crystal & system & method & remark & result \\
\hline
Si(100)-(2×1) with the dangling bond of every dimer atom saturated by one H & O atom (in C3CoNO4; bonded to N, and to Si of the surface) of reacted Co(CO)3(NO) (inserted into a surface Si-Si bond), at a coverage of 0.85/nm² & PBEsol ΔSCF on r²SCAN+rVV10 geometries & its lab check passed, but had no case like this; other products may be lower; less sure, as electrons probably drifted into a level that the hole pulls down & binding energy E$_{b}$ of the oxygen 1s level with respect to the vacuum level of the surface without adsorbates (calibrated to one measured line) 536.59 eV \\
a-Al$_{2}$O$_{3}$ functionalized with OH at 7.2 groups/nm² & surface O atom (bonded to H and 2 Al; donating an H bond to O; 2.5 Å below the adsorbate-free surface's top heavy atom) beside intact adsorbed BF3, at a coverage of 0.90/nm² & HSE06 ΔSCF on r²SCAN+rVV10 geometries & its lab check passed, but had no case like this; one small patch, and a learned potential made the glass; the surface is metastable, as it has a lower form; a bond of the surface opens & binding energy E$_{b}$ of the oxygen 1s level with respect to the vacuum level of the surface without adsorbates (calibrated to one measured line) 538.14 eV; XPS chemical shift of O 1s from the substrate component 2.15 eV \\
α-cristobalite SiO$_{2}$(101) surface with 4.9 single silanol groups per nm² & surface O atom (bonded to Si, and to O of the adsorbate; 2.3 Å below the adsorbate-free surface's top heavy atom) beside adsorbed atomic O, at a coverage of 0.61/nm² & r²SCAN ΔSCF on r²SCAN+rVV10 geometries & its lab check passed, but had no case like this; at best metastable, as a reacted form is lower; a bond of the surface opens; less sure, as electrons probably drifted into a level that the hole pulls down & binding energy E$_{b}$ of the oxygen 1s level with respect to the vacuum level of the surface without adsorbates (calibrated to one measured line) 539.01 eV; XPS chemical shift of O 1s from the substrate component 1.04 eV; final-state contribution to the O 1s core-level shift relative to the substrate peak -0.30 eV \\
clean Ru(0001) & O atom (in CO; bonded to C) of reacted W(CO)6 (split into C5O5W (on Ru) and CO (on Ru)), at a coverage of 0.99/nm² & r²SCAN ΔSCF on r²SCAN+rVV10 geometries & its lab check passed, but had no case like this; other products may be lower & O 1s BE (vs. E$_{F}$, one-point calibration to experiment) 530.31 eV \\
bare a-InGaZnO$_{4}$ & surface O atom (bonded to Ga and In, and to In of the adsorbate; 0.2 Å below the adsorbate-free surface's top heavy atom) beside intact adsorbed InCl3, at a coverage of 0.86/nm² & PBEsol ΔSCF on r²SCAN+rVV10 geometries & its lab check passed, but had no case like this; one small patch, and a learned potential made the glass & binding energy E$_{b}$ of the oxygen 1s level with respect to the vacuum level of the surface without adsorbates (calibrated to one measured line) 536.33 eV; XPS chemical shift of O 1s from the substrate component 0.24 eV \\
a-HfO$_{2}$ functionalized with OH at 6.7 groups/nm² & surface O atom (bonded to H and Hf, and to Hf of the adsorbate; 0.9 Å below the adsorbate-free surface's top heavy atom) beside the adsorbed product of the step O-HfCl3* + H2O → O-HfCl2(OH)* + HCl (earlier: HfCl4 binds at O-H and loses Cl as HCl), at a coverage of 0.84/nm² & HSE06 ΔSCF on r²SCAN+rVV10 geometries & its lab check passed, but had no case like this; one small patch, and a learned potential made the glass; the product may have lower forms & binding energy E$_{b}$ of the oxygen 1s level with respect to the vacuum level of the surface without adsorbates (calibrated to one measured line) 536.62 eV; XPS chemical shift of O 1s from the substrate component 2.28 eV \\
bare TiN(100) & O atom (bonded to C, and to Ti of the surface; one of 2 alike) of intact adsorbed CO2, coverage 0.86 per nm² & RPBE ΔSCF on r²SCAN+rVV10 geometries & its lab check passed, but had no case like this & O 1s BE (vs. E$_{F}$, one-point calibration to experiment) 531.36 eV \\
clean Mo(110) & O atom (bonded to H and C, and to 2 Mo of the surface) of intact adsorbed hexafluoroacetylacetone (enol), at a coverage of 0.89/nm² & PBEsol ΔSCF on r²SCAN+rVV10 geometries & its lab check passed, but had no case like this & O 1s BE (vs. E$_{F}$, one-point calibration to experiment) 533.92 eV \\
a-SiO$_{2}$ between two Mo(110) contacts (1.8 extra O/nm²) & O atom (bonded to 1 Si at 1.64 Å and 2 Mo at 2.15 to 2.16 Å; 1.6 Å into the amorphous SiO2 from the electrode's outer plane) in a stack & LAK ΔSCF on r²SCAN geometries & atoms' shifts narrowly missed their lab check; one small model of the interface; the stack has a lower, rebuilt form; the oxide's binding energies are probably too high & O 1s BE (vs. E$_{F}$, calibrated to one measured line) 531.08 eV \\
a-Al$_{2}$O$_{3}$/bixbyite In$_{2}$O$_{3}$(001) & mean line of the regular O atoms inside the bixbyite In2O3 in a stack & r²SCAN ΔSCF on HSE06 geometries & one small model of the interface & core-level O 1s binding energy (from the valence band maximum of bixbyite In2O3, calibrated to one measured line) 527.84 eV \\
amorphous SiO2 between TiN(001) electrodes with 1.7 more O per nm² & O atom (bonded to 2 Si at 1.64 to 1.68 Å and 1 Ti at 2.49 Å; 2.4 Å into the amorphous SiO2 from the electrode's outer plane) in a stack & r²SCAN ΔSCF & atoms' shifts narrowly missed their lab check; one small model of the interface; the oxide's binding energies are probably too high & O 1s BE (vs. E$_{F}$, calibrated to one measured line) 533.43 eV \\
bare r-TiO$_{2}$(110) (rutile phase) & surface O atom (bonded to 3 Ti; 1.1 Å below the surface's top heavy atom; one of 12 alike) & PBEsol ΔSCF on r²SCAN+rVV10 geometries & - & O 1s XPS binding energy on the vacuum scale with single-line experimental calibration 536.17 eV; XPS chemical shift of O 1s from the substrate component 0.05 eV \\
hydroxylated m-ZrO$_{2}$(-111) at a bridging OH coverage of 4.5 nm⁻² & surface O atom (bonded to 3 Zr, and to Zr of the adsorbate; 1.0 Å below the adsorbate-free surface's top heavy atom) beside the adsorbed product of the step O-Zr(NEtMe)3* + H2O → O-Zr(NEtMe)2(OH)* + HNEtMe (earlier: Zr(NEtMe)4 binds at O-H and loses NEtMe as HNEtMe), at a coverage of 0.75/nm² & HSE06 ΔSCF on r²SCAN+rVV10 geometries & its lab check passed, but had no case like this; the product may have lower forms & binding energy E$_{b}$ of the oxygen 1s level with respect to the vacuum level of the surface without adsorbates (calibrated to one measured line) 534.60 eV; XPS chemical shift of O 1s from the substrate component -0.03 eV \\
clean (010)-oriented NiSi surface (Pnma convention, b shorter than a and c) & O atom (bonded to C, and to Si of the surface) of intact adsorbed acetone, at a coverage of 0.89/nm² & r²SCAN ΔSCF on r²SCAN+rVV10 geometries & its lab check passed, but had no case like this; the thin slab distorts; the surface is metastable, as it has a lower form & O 1s BE (vs. E$_{F}$, one-point calibration to experiment) 530.91 eV \\
a-HfO$_{2}$ between two TiN(001) contacts (5.2 extra O/nm²) & O atom (bonded to 1 Ti at 1.89 Å and 2 Hf at 2.06 to 2.26 Å; 1.9 Å into the amorphous HfO2 from the electrode's outer plane) in a stack & LAK ΔSCF on r²SCAN geometries & atoms' shifts narrowly missed their lab check; one small model of the interface; the stack has a lower, rebuilt form; the oxide's binding energies are probably too high & O 1s BE (vs. E$_{F}$, calibrated to one measured line) 530.09 eV \\
bare wurtzite ZnO(10-10) & O atom (in ClMoO2; bonded to Mo) of the adsorbed product of the step MoO2Cl2 → MoO2Cl* + Cl*, coverage 0.75 per nm² & HSE06 ΔSCF on r²SCAN+rVV10 geometries & its lab check passed, but had no case like this; the product may have lower forms; less sure, as electrons probably drifted into a level that the hole pulls down & binding energy E$_{b}$ of the oxygen 1s level with respect to the vacuum level of the surface without adsorbates (calibrated to one measured line) 536.68 eV; XPS chemical shift of O 1s from the substrate component 1.31 eV \\
gaseous dicarbonyl(cyclopentadienyl)cobalt (CoCp(CO)2) & O atom (bonded to C; one of 2 alike), in the isolated-molecule limit & r²SCAN ΔSCF on r²SCAN+rVV10 geometries & - & O 1s XPS binding energy on the vacuum scale with single-line experimental calibration 539.02 eV; O 1s XPS peak shift in binding energy, referenced to O with 2 bonded H neighbours in H$_{2}$O vapour -0.88 eV; initial-state term of ΔE$_{B}$(O 1s) relative to O attached to 2 H in H$_{2}$O gas 1.57 eV; O 1s final-state shift (screening part only) vs. O bonded to 2 H in H$_{2}$O(g) -2.45 eV \\